Simulation summary

crystal; case; functional; remark; result
hydrolysis of the Si–N bond in the silicon nitride cluster model Si(NH2)2(OH)-NHSiH3 by water in aqueous solution; 4 further explicit waters, in pure water, associative path; r2SCAN-D4/SMD//B3LYP-D4; this method missed its lab check; "Gibbs energy of the reactant complex relative to the separated reactants (25 °C) 5.6 kJ/mol; Gibbs energy of the first transition state relative to the separated reactants (Si-O forms, 25 °C) 46.7 kJ/mol; Gibbs energy of the first intermediate relative to the separated reactants (adduct, 25 °C) 41.6 kJ/mol; Gibbs energy of the second transition state relative to the separated reactants (2 H transfers, 25 °C) 36.5 kJ/mol; Gibbs energy of the second intermediate relative to the separated reactants (adduct, 25 °C) -13.5 kJ/mol; Gibbs energy of the third transition state relative to the separated reactants (H transfer, 25 °C) 16.8 kJ/mol"
germanium; substitutional S next to substitutional Ga, net spin 1 μB at charge 0 and 0 μB at charge -1; DD-r2SCAN; it has rearranged away from the named sites; "mass-weighted displacement ΔQ between the charge states (0/-1) 6.15 amu^½ Å; largest displacement of an atom between the charge states (0/-1) 0.75 Å"
a-Ga-Zn-O (cation ratio Ga:Zn = 2:1); "O atom (bonded to 2 Ga and 1 Zn; 2.78 Å from the defect) at an O vacancy holding one H (charge +1; as H on metal; the missing O was bonded to 3 Ga; nearest metals Ga at 1.8 Å, Ga at 1.9 Å, Ga at 2.9 Å, Ga at 3.5 Å and Zn at 3.5 Å)"; HSE06 on r2SCAN geometries; "such values missed their lab check; a learned potential made the glass"; quadrupole coupling C_Q of ¹⁷O 5.30 MHz
Ti-doped Σ9 (221)[1-10] symmetric tilt grain boundary of fcc Ir; substituting for Ir 0.6 Å from the boundary plane, one solute atom per 0.89 nm²; r2SCAN; this method missed its lab check; segregation energy from a substitutional site in bulk Ir (negative if bound) 0.58 eV
cleavage of CH3OH* into CH3O* and H* on the (0001) face of ruthenium predosed with 1.9 chd per square nanometre; 1.59 nm² cell, chd: 1,3-cyclohexadiene; r2SCAN+rVV10//rev-vdW-DF2; the same calculation in rev-vdW-DF2 missed its lab check on clean surfaces' barriers; "activation barrier from the adsorbed reactant 0.61 eV; reverse activation barrier from the separately adsorbed products 1.39 eV"
SiH3SiHSiH3 adsorbed on Si-terminated IrSi(011) (b < a < c) precovered with 8.9 Cl nm⁻²; 1.57 nm² cell; r2SCAN+rVV10//rev-vdW-DF2; "the same calculation in rev-vdW-DF2 missed its lab check on clean surfaces; the layer rearranges into a higher form than its reference, and a lower one may exist"; formation energy (against SiH4(g) and H2(g)) -0.61 eV
Re_In point defect in suspended monolayer InSe; -; r2SCAN+rVV10+SOC; such values missed their lab check; "transition level above valence band (0/-1) 2.05 eV; transition level below conduction band (0/-1) 0.00 eV; transition level relative to the vacuum level (0/-1) -4.19 eV"
4H-silicon carbide; Be at the Si position next to B at the Si position, 4H polytype, charge 0, spin 1/2, on the hexagonal site of Si and the hexagonal site of Si, about C1 symmetry; r2SCAN on HSE06 geometries; the cell is far too small for this state; "net spin on all the B atoms 0.00 electrons; net spin on all the Be atoms 0.01 electrons; net spin on all the C atoms 0.96 electrons; net spin on all the Si atoms 0.02 electrons"